{"compound": "Ga/V co-doped tetragonal ZrO2 (P42/nmc) with 9.38% Ga and 9.38% V on the cation sites", "system": "cell and ions relaxed to zero stress, single Zr26Ga3V3O64 SQS cell", "method": "HSE06 on r2SCAN+rVV10 geometries", "remark": "not checked against measurements; the tetragonal cell is distorted, and is tetragonal only on average", "calculated VBM–CBM gap (counting any defect levels) [eV]": 3.78}
{"compound": "initially clean Si(100)-p(2×2) (asymmetric dimers) with 10.2 Cl/nm² added", "system": "recoil ejection of Cl from the surface, kick along the outward normal to the Cl atom, which has 1 Cl-Si bond to the surface and is outermost, 1.18 nm² cell at 0 K, one trajectory after a recoil of 3.683 eV, the departing fragment being the kicked atoms with any ligands that hung on them, less any that have broken away", "method": "r2SCAN molecular dynamics", "fragment magnetic moment from atomic-sphere integration, t = 13.4 fs [μ_B]": 0.00, "fragment magnetic moment from atomic-sphere integration, t = 25.2 fs [μ_B]": 0.00, "fragment magnetic moment from atomic-sphere integration, t = 46.36 fs [μ_B]": 0.00, "fragment magnetic moment from atomic-sphere integration, t = 81.38 fs [μ_B]": 0.05, "fragment magnetic moment from atomic-sphere integration, t = 152.93 fs [μ_B]": 0.05, "fragment magnetic moment from atomic-sphere integration, t = 220.49 fs [μ_B]": 0.09}
{"compound": "Y-substituted BaZrO3 perovskite (2 Y replacing Ba, 1 Ba vacancy, 8-f.u. cell)", "system": "most favourable arrangement found, vanishing stress tensor, Pmm2, pseudocubic setting with a ≤ b ≤ c", "method": "DFT (LDA)", "remark": "the same calculation in r2SCAN+rVV10 missed its lab check", "soft phonon frequency for polarization along a [cm-1]": 242, "frequency of the b-polarised soft phonon [cm-1]": 209, "soft-mode frequency along the c axis [cm-1]": 201, "soft-mode fraction of the ionic dielectric tensor component ε_ion,aa": 0.23, "fraction of the b-axis ionic permittivity due to the soft mode": 0.11, "soft-mode fraction of the ionic dielectric constant along c": 0.13}
{"compound": "interstitial O in amorphous In-Ga oxide (In:Ga = 1:2)", "system": "charge -2, as an oxide ion, with O bonded to Ga at 1.98 Å, In at 2.13 Å, In at 2.14 Å", "method": "DFT-r2SCAN", "remark": "a learned potential made the glass", "largest harmonic vibrational wavenumber with only the defect atoms free to move [cm-1]": 511, "net charge on that O (Bader partitioning) [e]": -1.29}
{"compound": "Ta(NH3)Cp(CO)3 adsorbed on N-terminated ε-TaN(10-11)", "method": "rev-vdW-DF2", "remark": "some starts fell apart, so it may be short-lived", "d_max(Ta-C) within the adsorbate [Å]": 2.59, "d_max(C-O) within the adsorbate [Å]": 1.40, "internal Ta-N bond length of the adsorbate [Å]": 2.31}
{"compound": "Al(CH3CH(CH2)CH3)3 adsorbed on Al/Ni-terminated NiAl(110) precovered with 1.2 iPr-amd per nm²", "system": "1.64 nm² cell, iPr-amd: N,N'-diisopropylacetamidinate", "method": "optB88-vdW//rev-vdW-DF2", "remark": "a rough estimate, and no saddle; the path's top lies elsewhere", "energy cost of forcing the molecule through the layer, with respect to the gas [eV]": 0.98}
{"compound": "cubic Y2O3", "space_group": "Ia-3", "system": "Al on Y's site, charge -1, C1 but nearly C2 symmetry, atom: the defect's Al, with 4 O as neighbours", "method": "DFT-r2SCAN", "single-atom spring constant k_max along the stiffest direction with all other atoms clamped [eV/Å²]": 19.2, "middle eigenvalue of the on-site force-constant matrix with all other atoms held fixed [eV/Å²]": 17.1, "lowest eigenvalue of the single-atom Hessian (all other atoms frozen) [eV/Å²]": 15.3}
{"compound": "gallium zinc oxide (amorphous, 5 Ga per 1 Zn)", "system": "Ga atom (bonded to 5 O at 1.83 to 2.19 Å), quenched structure 4, no defects", "method": "HSE06 on r2SCAN geometries", "remark": "such values missed their lab check; a learned potential made the glass", "⁷¹Ga quadrupole coupling C_Q (eQV_zz/h) [MHz]": 20.2}
{"compound": "3C-carborundum", "space_group": "F-43m", "system": "Ag incorporated on the Si sublattice, 3C polytype, charge -2, spin 1/2, about C3v symmetry, nucleus: C with 3 Si at 1.80 to 1.81 Å and 1 Ag at 2.15 Å, 3.51 Å from the atom with the most spin, mean of 3 alike", "method": "DFT-HSE06", "isotropic HFCC for ¹³C [MHz]": 4.64, "dipolar ¹³C hyperfine coupling constant T (A∥ = a_iso + 2T) [MHz]": 5.16, "atomic spin population (Voronoi partitioning) [electrons]": 0.051, "s-projected spin magnetization within the atom's PAW sphere [electrons]": 0.002, "atomic p spin population ρp (PAW sphere) [electrons]": 0.027}
{"compound": "bare In0.5Ga0.5As(110)", "system": "etch step *GaF + HF(g) → *GaF-F + H (on 1 As) (HF splitting its H-F bond; once the site has reacted with 1 HF), 1.46 nm² cell", "method": "r2SCAN+rVV10", "remark": "its k-points omit Γ, so the gap may be too wide; the alloy is an ordered stand-in", "position of the slab's highest filled level prior to reaction, with the vacuum level set to zero [eV]": -5.59, "E_LUMO (slab, before reaction, vs. vacuum) [eV]": -3.93}
{"compound": "vitreous HfSiO4", "system": "reaction Hf-O + CH3OH → Hf-OCH3 + H-O of one molecule with one Hf-O bond, single typical site: bond length 2.02 Å, Hf under attack with 6 O neighbors, departing O with 3 Hf neighbors and angles to the bond of 113° and 147°", "method": "PBE0-D3(BJ) on r2SCAN+rVV10 geometries", "remark": "barely checked against measurements; a learned potential made the glass; other bonds change too; probably about 0.2 eV too low, to judge by coupled cluster on molecules; the search is unsure in glasses with a metal; the attacked bond doesn't fully break", "relative TS energy ΔETS (w.r.t. the gas-phase reactant and guest-free glass) [eV]": 0.97}
{"compound": "wurtzite-type AlN with beryllium substituted on 8.33% and zirconium on 8.33% of the cation sites", "system": "zero stress, one Al40Be4Zr4N48 SQS supercell, coherent switching path through the planar layered-hexagonal structure", "method": "HSE06 on r2SCAN+rVV10 geometries", "calculated VBM–CBM gap (at the transition state) [eV]": 3.04}
{"compound": "elemental tantalum", "space_group": "Im-3m", "system": "mixed 1/2⟨111⟩ dislocation (character angle 71°) with an H interstitial, dislocation with b = 1/2⟨111⟩ lying along ⟨111⟩ in the (110) slip plane, defect–image distance 8.5 Å along the line", "method": "DFT-PBEsol", "bulk value of the shortest H bond length [Å]": 1.90, "Löwdin partial charge of H in bulk material [e]": -0.10}
{"compound": "m-hafnium(IV) oxide", "system": "vanadium incorporated on the Hf sublattice, charge -2, spin 3/2, about C1 symmetry, nucleus: O with 2 Hf at 1.99 to 2.01 Å and 1 V at 2.09 Å, 2.09 Å from the atom with the most spin", "method": "PBEsol on HSE06 geometries", "a_iso(¹⁷O) [MHz]": 1.87, "anisotropic ¹⁷O hyperfine coupling constant b (A∥ = a + 2b) [MHz]": 0.82, "¹⁷O quadrupolar coupling constant CQ [MHz]": -0.63, "atomic spin population (Voronoi partitioning) [electrons]": 0.036}
{"compound": "amorphous phase of In-Ga-Zn-O with 3:2:1 cation stoichiometry", "system": "H atom (of a hydroxyl; nearest O at 0.993 and 1.73 Å; its O has Zn at 2.04 Å (which has 5 O), Zn at 2.15 Å (3 O), In at 2.51 Å (6 O)) at interstitial H (charge -1; as a hydroxyl; nearest metals Zn at 2.2 Å, Zn at 2.4 Å, Zn at 2.5 Å, In at 3.0 Å and In at 3.1 Å)", "method": "LAK on r2SCAN geometries", "remark": "such values missed their lab check, which had only other elements; a learned potential made the glass; the structure isn't a minimum in HSE06; it may ionize in a larger cell; metals trap two of the electrons, and in HSE06 such forms are almost never as stable as charge +1", "NQCC C_Q for ²H [MHz]": 0.214, "ηQ": 0.09}
{"compound": "aqueous-phase complexation reaction Hf(OH)4(H2O)2 + C6H6O3 ⇌ Hf(C6H5O3)(OH)3(H2O) + 2 H2O", "system": "ligand, in any protonation state: maltolate", "method": "PBE0-D3(BJ)/SMD//B3LYP-D4 with no outer waters", "remark": "not checked against measurements, and ωB97M-V/SMD's mean absolute error on binding constants is 9.3 log units", "decimal logarithm of the equilibrium constant K at 25 °C": 9.3}